Simulation summary

With rev-vdW-DF2, we obtain for trigonal ordered Si₀.₅Ge₀.₅(112̄0) (space group P3m1, No. 156) (6.0 Å film, hydrogen-capped) (remark: doubtful: it includes the strain energy of another functional's geometry) an E_surf with the bulk solid and H₂ molecules as reference states of 0.359 J m⁻². Calculations on alpha-elemental tin(1 1 0) (space group Fd3̄m, No. 227) (11.6 Å film, hydrogen-capped) with PBEsol yield an E_surf with the bulk solid and H₂ molecules as reference states of 0.482 J m⁻². Calculations on germanium(1 1 0) (10.1 Å film, hydrogen-capped) with RPBE yield an E_surf with the bulk solid and H₂ molecules as reference states of 0.360 J m⁻². Calculations on the (11-20) surface of SnSi2Ge3 (space group P3m1) (4.1 Å film, hydrogen-capped) with PBE (remark: doubtful: it includes the strain energy of another functional's geometry) yield an E_surf with the bulk solid and H₂ molecules as reference states of 0.227 J m⁻². With PBE+D4, we obtain for 4H-carborundum(101̄0) (10.7 Å film, hydrogen-capped) (remark: doubtful: it includes the strain energy of another functional's geometry) an E_surf with the bulk solid and H₂ molecules as reference states of 0.256 J m⁻². With PW91, we obtain for hexagonal diamond elemental silicon(112̄0) (space group P6₃/mmc, No. 194) (7.7 Å film, hydrogen-capped) (remark: doubtful: it includes the strain energy of another functional's geometry) an E_surf with the bulk solid and H₂ molecules as reference states of 0.039 J m⁻². Calculations on bct carbon(1 0 1) (space group I4/mmm, No. 139) (8.6 Å film, hydrogen-capped) with r2SCAN+D4 (remark: doubtful: it includes the strain energy of another functional's geometry) yield an E_surf with the bulk solid and H₂ molecules as reference states of -0.476 J m⁻². With PET-OMAD-S (machine-learned potential), we obtain for hexagonal ordered Sn₀.₅Ge₀.₅(101̄0) (space group P6₃mc, No. 186) (11.2 Å film, hydrogen-capped) an E_surf with the bulk solid and H₂ molecules as reference states of 0.361 J m⁻². Calculations on trigonal ordered Ge₀.₂₅Si₀.₇₅(112̄0) (space group P3m1, No. 156) (7.7 Å film, hydrogen-capped) with PBE (remark: doubtful: it includes the strain energy of another functional's geometry) yield an E_surf with the bulk solid and H₂ molecules as reference states of 0.181 J m⁻². With PBE, we obtain for the (10-10) surface of Ge3Sn (space group P-3m1) (3.6 Å film, hydrogen-capped) (remark: doubtful: it includes the strain energy of another functional's geometry) an E_surf with the bulk solid and H₂ molecules as reference states of 0.305 J m⁻². With LDA, we obtain for hexagonal ordered Ge₀.₇₅Si₀.₂₅(101̄0) (space group P6₃mc, No. 186) (6.9 Å film, hydrogen-capped) (remark: doubtful: it includes the strain energy of another functional's geometry) an E_surf with the bulk solid and H₂ molecules as reference states of 0.150 J m⁻².